Computed values

Q: What does r2SCAN give for AsPO4 (Cc)?
A: The crystallographic density Dx is 3.55 g/cc, the formation energy with respect to competing phases is 21 meV per atom and the cohesive energy is 4.79 eV per atom.

Q: What does r2SCAN give for SrHf3S6 (C2/m)?
A: The calculated band-gap energy is 0.0 eV.

Q: What does r2SCAN give for Sc2GaSe2F5 (I-4m2)?
A: The optical dielectric constant is 3.75, the frequency of the lowest-lying optical mode is 40 cm^-1, the highest phonon frequency at Γ with the non-analytical term correction is 631 cm^-1, the highest principal index of refraction is 1.95 and the max. principal BEC of Sc is 5.35 e.

Task: estimate the r²SCAN, for the best-conducting or the mean polarisation result for HfMoSi (F-43m).
Answer: lowest plasmon energy ħω_p (highest-conductivity or averaged polarization) 15.86 eV

Q: What does r2SCAN give for MgZn12 (I4/mmm)?
A: The V/N is 15 Å3/atom.

Task: estimate the PBEsol, from the optical spectrum result for tetragonal GeP (I4mm) (wavelength: 800, thickness: 10).
Answer: intraband plasma frequency 8.23 eV

Task: estimate the r²SCAN+rVV10 result for KTh2Se4S2 (Immm).
Answer: V/N 27 Å3/atom

Task: estimate the r2SCAN result for KBaCoH6 (F-43m) (remark: without LO-TO splitting).
Answer: highest-frequency Γ mode without LO–TO splitting 1777 cm^-1